Rb2IBrF2 (space group Cmcm) | HISS | polycrystalline longitudinal sound velocity: 2.438 km s⁻¹ | transverse elastic wave velocity in the polycrystal: 1.195 km s⁻¹ | ΘD (elastic): 130.2 K
aluminum niobate (space group I41md) | r²SCAN | polycrystalline longitudinal sound velocity: 8.887 km s⁻¹ | transverse elastic wave velocity in the polycrystal: 4.935 km s⁻¹ | ΘD (elastic): 752.1 K
ordered La2Pt2Mg0.5Cd0.5 (space group C2/m) | GGA-PBEsol | polycrystalline longitudinal sound velocity: 3.533 km s⁻¹ | transverse elastic wave velocity in the polycrystal: 1.681 km s⁻¹ | ΘD (elastic): 197.6 K
NbPdCu4 (space group F-43m) | PET-OMat-S (machine-learned potential) | polycrystalline longitudinal sound velocity: 5.237 km s⁻¹ | transverse elastic wave velocity in the polycrystal: 2.783 km s⁻¹ | ΘD (elastic): 391.8 K
TiMo2 (space group Fd-3m) | SevenNet-l3i5 (machine-learned potential) | polycrystalline longitudinal sound velocity: 5.735 km s⁻¹ | transverse elastic wave velocity in the polycrystal: 2.269 km s⁻¹ | ΘD (elastic): 297.8 K
La2AgIn3 (space group Cm) | GGA-PBEsol | polycrystalline longitudinal sound velocity: 3.759 km s⁻¹ | transverse elastic wave velocity in the polycrystal: 2.114 km s⁻¹ | ΘD (elastic): 235.6 K
ordered Hf0.75Zr0.25TaN (space group I4mm) | GGA-PBEsol | polycrystalline longitudinal sound velocity: 5.240 km s⁻¹ | transverse elastic wave velocity in the polycrystal: 2.807 km s⁻¹ | ΘD (elastic): 387.9 K
CaRhCu4 (space group F-43m) | PET-MAD-S 1.6 (machine-learned potential) | polycrystalline longitudinal sound velocity: 4.844 km s⁻¹ | transverse elastic wave velocity in the polycrystal: 2.604 km s⁻¹ | ΘD (elastic): 359.3 K
Sm3CoSn (space group Pm-3m) | PET-OMat-S (machine-learned potential) | polycrystalline longitudinal sound velocity: 3.207 km s⁻¹ | transverse elastic wave velocity in the polycrystal: 1.676 km s⁻¹ | ΘD (elastic): 183.5 K
LiYRhBi (space group F-43m) | PET-MAD-S 1.6 (machine-learned potential) | polycrystalline longitudinal sound velocity: 3.801 km s⁻¹ | transverse elastic wave velocity in the polycrystal: 1.900 km s⁻¹ | ΘD (elastic): 237.0 K
Ba2Al3NiGe4 (space group C222) | r²SCAN (remark: doubtful: it relaxed to a cell whose proportions differ from the given one's by over 8%) | polycrystalline longitudinal sound velocity: 4.005 km s⁻¹ | transverse elastic wave velocity in the polycrystal: 2.079 km s⁻¹ | ΘD (elastic): 244.9 K
ordered Ta0.5Nb0.5Cr2 (space group F-43m) | MACE-MPA-0 (machine-learned potential) | polycrystalline longitudinal sound velocity: 5.681 km s⁻¹ | transverse elastic wave velocity in the polycrystal: 2.765 km s⁻¹ | ΘD (elastic): 383.9 K
Hf2VN3 (space group Immm) | GGA-PBEsol | polycrystalline longitudinal sound velocity: 6.329 km s⁻¹ | transverse elastic wave velocity in the polycrystal: 3.614 km s⁻¹ | ΘD (elastic): 544.0 K
MgSc2Al (space group Fm-3m) | PET-OMAD-S (machine-learned potential) | polycrystalline longitudinal sound velocity: 6.205 km s⁻¹ | transverse elastic wave velocity in the polycrystal: 3.611 km s⁻¹ | ΘD (elastic): 437.3 K
CsTlCu2BrCl3 (space group P1) | GGA-PBEsol | polycrystalline longitudinal sound velocity: 1.825 km s⁻¹ | transverse elastic wave velocity in the polycrystal: 0.909 km s⁻¹ | ΘD (elastic): 96.77 K
CuPdP (space group F-43m) | MACE-MPA-0 (machine-learned potential) | polycrystalline longitudinal sound velocity: 4.620 km s⁻¹ | transverse elastic wave velocity in the polycrystal: 2.110 km s⁻¹ | ΘD (elastic): 287.6 K
Rh3Pt6ZnCd2 (space group C2/m) | GGA-PBEsol | polycrystalline longitudinal sound velocity: 4.655 km s⁻¹ | transverse elastic wave velocity in the polycrystal: 2.355 km s⁻¹ | ΘD (elastic): 319.3 K
MnCo3Se4 (space group P-43m) | MACE-MPA-0 (machine-learned potential) | polycrystalline longitudinal sound velocity: 3.434 km s⁻¹ | transverse elastic wave velocity in the polycrystal: 1.866 km s⁻¹ | ΘD (elastic): 232.0 K
Ca2La4Co3Ni (space group Cm) | GGA-PBEsol | polycrystalline longitudinal sound velocity: 3.095 km s⁻¹ | transverse elastic wave velocity in the polycrystal: 1.566 km s⁻¹ | ΘD (elastic): 179.6 K
IrRh3P4S4 (space group R3) | GGA-PBEsol | polycrystalline longitudinal sound velocity: 7.058 km s⁻¹ | transverse elastic wave velocity in the polycrystal: 4.114 km s⁻¹ | ΘD (elastic): 553.4 K
TiZrCrRu (space group P4mm) | GGA-PBEsol | polycrystalline longitudinal sound velocity: 5.774 km s⁻¹ | transverse elastic wave velocity in the polycrystal: 3.044 km s⁻¹ | ΘD (elastic): 408.2 K
Lu4Te5S (space group Pm) | GGA-PBEsol | polycrystalline longitudinal sound velocity: 2.797 km s⁻¹ | transverse elastic wave velocity in the polycrystal: 1.550 km s⁻¹ | ΘD (elastic): 164.2 K
Ag3Si (space group Cmmm) | GGA-PBEsol | polycrystalline longitudinal sound velocity: 4.091 km s⁻¹ | transverse elastic wave velocity in the polycrystal: 1.674 km s⁻¹ | ΘD (elastic): 223.1 K
Mo3Co (space group Pm-3n) | EAM (force field) | polycrystalline longitudinal sound velocity: 5.937 km s⁻¹ | transverse elastic wave velocity in the polycrystal: 3.187 km s⁻¹ | ΘD (elastic): 426.5 K
Mn3ZnO4 (space group P-43m) | HSE (remark: not the ground state) | polycrystalline longitudinal sound velocity: 6.020 km s⁻¹ | transverse elastic wave velocity in the polycrystal: 2.557 km s⁻¹ | ΘD (elastic): 364.4 K
ZrPtRuZn (space group F-43m) | PET-OMat-S (machine-learned potential) | polycrystalline longitudinal sound velocity: 4.761 km s⁻¹ | transverse elastic wave velocity in the polycrystal: 2.389 km s⁻¹ | ΘD (elastic): 316.2 K
Cu2As (space group Fm-3m) | PET-OMAD-S (machine-learned potential) | polycrystalline longitudinal sound velocity: 4.445 km s⁻¹ | transverse elastic wave velocity in the polycrystal: 1.876 km s⁻¹ | ΘD (elastic): 257.1 K
ordered Ba3In2As0.5P3.5 (space group P1) | GGA-PBEsol | polycrystalline longitudinal sound velocity: 3.869 km s⁻¹ | transverse elastic wave velocity in the polycrystal: 2.133 km s⁻¹ | ΘD (elastic): 229.1 K
TaWMoP3 (space group Cm) | GGA-PBEsol | polycrystalline longitudinal sound velocity: 6.340 km s⁻¹ | transverse elastic wave velocity in the polycrystal: 3.651 km s⁻¹ | ΘD (elastic): 493.9 K
Sr3AgPd2Zn3Ga3 (space group Cm) | GGA-PBEsol (remark: doubtful: it relaxed to a cell whose proportions differ from the given one's by over 8%) | polycrystalline longitudinal sound velocity: 3.621 km s⁻¹ | transverse elastic wave velocity in the polycrystal: 1.740 km s⁻¹ | ΘD (elastic): 206.2 K
Al4ZrSiO10 (space group Amm2) | GGA-PBEsol | polycrystalline longitudinal sound velocity: 8.934 km s⁻¹ | transverse elastic wave velocity in the polycrystal: 4.802 km s⁻¹ | ΘD (elastic): 735.9 K
AlGa3AsSb3 (space group Pmm2) | GGA-PBEsol | polycrystalline longitudinal sound velocity: 4.398 km s⁻¹ | transverse elastic wave velocity in the polycrystal: 2.525 km s⁻¹ | ΘD (elastic): 278.2 K